Crystal	Symmetry	Functional	Electron effective mass m* [m0]
K3PrTb2O6	C2/m	r²SCAN	0.72
KTl2USe4	P2/m, #10	r²SCAN+rVV10	7.90
C10H10N2S6Zn	C2/c, #15	r²SCAN+rVV10	2.20
LiTmSiO4	Pnma, #62	r²SCAN	0.54
alpha-LiAlO2	R-3m	r²SCAN	0.54
Li2FeGeO4	Pmn21, #31	r²SCAN+U	0.48
RbAlBP2O8(OH)	P21/c	r²SCAN	0.61
Ba2Ru3O10	C2/m	r²SCAN	4.20